Calculated properties

formula & symmetry & method & remark & formation energy from the elements [eV per atom] \\
\hline
FrNaLiP & Pmn21 & DFT-r2SCAN & - & -0.46 \\
rhombohedral MgSc2O & #160 & DFT-HSE06 & doubtful: it includes the strain energy of another functional's geometry & -1.47 \\
tetragonal SrCa2Zn2 & #139 & DFT-r2SCAN & - & -0.10 \\
La3LuO6 & Cm & DFT-r2SCAN & - & -3.68 \\
monoclinic Zr5Ti3Se8 & #8 & DFT-r2SCAN & - & -1.38 \\
monoclinic SrRh2Bi2 & #11 & DFT-r2SCAN & - & -0.47 \\
triclinic Mo4W5Ir3Pt3Al9 & #1 & DFT-HSE06 & - & -0.20 \\
monoclinic Ca3Bi3As2PSe3 & #8 & AM05 & doubtful: it includes the strain energy of another functional's geometry & -0.92 \\
monoclinic Y6P5Bi & #12 & DFT-r2SCAN & - & -1.72 \\
monoclinic KBiSSe & #8 & DFT-PBEsol & - & -0.81 \\
rhombohedral SrPdNiZn & #160 & MACE-MPA-0 (machine-learned potential) & - & -0.39 \\
triclinic HgTeCl & #2 & PET-OMAD-S+D3(BJ) (machine-learned potential) & - & -0.38 \\